As₂Se₃ glass, reaction As-As + H2 → As-H + H-As of one molecule with one As-As bond, at a single 2.54 Å bond chosen to give a low transition state, with the attacked As bonded to 2 Se and 1 As and the departing As bonded to 2 Se and 1 As at 84° and 99° to the bond
functional: r2SCAN+rVV10
remark: a learned potential made the glass; other bonds change too; rough, as the saddle's unstable mode wasn't resolved; the gap nearly closes, so one determinant may be unreliable
ΔZPE‡ relative to the separated gas molecule and glass host: 0.08 eV

borophosphosilicate glass (Si₂₈B₆P₄O₇₅, B:P:Si = 3:2:14), reaction P-O + HBr → P-Br + H-O of one molecule with one P-O bond, reacting bond 1.58 Å long, chosen for low transition-state and product energies, attacked atom P bonded to 4 O, leaving atom O bonded to 1 P and 1 Si, angle 137° to the bond
functional: r2SCAN+rVV10
remark: the glass is a bond-switching model; other bonds change too; the highest of 2 saddles; a higher saddle may lie on the way
ΔZPE‡ relative to the separated gas molecule and glass host: 0.10 eV

β-Si₃N₄(0001) surface with 6.0 NH₂ groups and 6.0 NH groups per nm², etch step (*N)2(*NH)SiCl + HCl(g) → (*N)(*NH)SiCl2 + *NH (HCl breaking the Si-N back bond (to *N)), computational cell spanning 1.50 nm² in the surface plane
functional: r2SCAN+rVV10
remark: the saddle covers only part of the step
ZPE correction to ETS (referenced to the separated reactants): 0.12 eV